hybrid DFT (HSE06) run on rhombohedral Hf6InN in R-3, #148, As substitutional on N, 1 of 4 replaced finished: density of states within about 0.4 eV of the Fermi energy = 0.594 states/eV per atom
DFT (LDA) run on orthorhombic SnIn2GeP4 in Fmm2, #42 finished: density of states within about 0.4 eV of the Fermi energy = 0.172 states/eV per atom
r²SCAN+SOC run on Ta4Co3Ru5Al4 in P-43m finished: density of states within about 0.4 eV of the Fermi energy = 0.255 states/eV per atom, largest local spin magnetic moment μ_spin = 1.178 μ_B, largest absolute orbital contribution to an atom's magnetic moment = 0.043 μ_B
DFT (r2SCAN) run on tetragonal CaHf3Pd12 in P4/mmm, #123, neutral Hf vacancy (site 2 of 2), 32 atoms per supercell finished: density of states within about 0.4 eV of the Fermi energy = 0.528 states/eV per atom
r²SCAN+SOC run on YPt2Al3 in P-3m1, Sn substituting for Al, 1 in 27 finished: density of states within about 0.4 eV of the Fermi energy = 0.350 states/eV per atom
r²SCAN+rVV10 run on Sr4SbP2 in I-42d, Ge substituting for Sb, 1 in 4 finished: density of states within about 0.4 eV of the Fermi energy = 0.687 states/eV per atom
DFT (r2SCAN) run on CaCu2O3 in Pmmn, Mg substituting for Ca, 1 in 8 finished: density of states within about 0.4 eV of the Fermi energy = 0.279 states/eV per atom
DFT (r2SCAN) run on trigonal Ni9PbGe2 in P-3m1, #164 (remark: doubtful: the average over energy may be far from the value at the Fermi level itself, and can even change the other way) finished: density of states within about 0.4 eV of the Fermi energy = 0.721 states/eV per atom